Simulation summary

formula & space group & method & remark & mixing energy relative to RbNaCdTe$_2$ and RbNaCdSe$_2$ in the P2/m structure [meV/atom] \\
\hline
Rb$_2$Na$_2$Cd$_2$Te$_3$Se & Pm & SevenNet-0 (machine-learned potential) & doubtful: the cell and its end members may not have kept one structure & 2.057 \\